rhombohedral La8SbP3Te4 (R-3m), neutral Te-site vacancy (VTe) (site 1 of 2), 32-atom supercell, elemental reference states by mBEEF (remark: doubtful: it includes the strain energy of another functional's geometry) -> defect formation enthalpy ΔH_f 4.04 eV
Pd13Ag3 (Amm2) by DFT (PBEsol) -> density of states within about 0.4 eV of the Fermi energy 1.409 states/eV per atom
tetragonal RbLi2F3 (I4/mmm), (100)-oriented surface, 9.6 Å thick film by r2SCAN meta-GGA -> EA 0.50 eV
triclinic SbBrCl3 (P1), neutral Cl on the Br site (ClBr) (site 1 of 2), supercell of 30 atoms by HSE06+D3(BJ) -> calculated energy gap between occupied and unoccupied states 2.368 eV